Simulation summary

* triclinic MgVO₃ in P1̄, #2: r2SCAN+U enthalpy of formation -2.73 eV atom⁻¹